First-principles data

Calculations on Al substituting for Hf near the a-HfO₂/a-SiO₂ interface (d = 0.2 Å from interface 2 into a-HfO₂, local coordination 7 × O) with HISS (remark: one site in one model; not converged with the cell's size; the same calculation in HSE06 missed its lab check) yield an Et − Ev (0/-1), a-HfO₂ of 1.16 eV.
With HISS, we obtain for near-interface oxygen vacancy in a-HfO₂/a-Al₂O₃ (d = 5.0 Å from interface 1 into a-Al₂O₃, local coordination 3 × Al) (remark: one site in one model; includes a wider rearrangement of the stack; a lower state of another sort isn't counted; not converged with the cell's size; an unsure charge correction; a lower structure may be missing; the same calculation in HSE06 missed its lab check) an Et − Ev (+2/0), a-HfO₂ of 4.26 eV.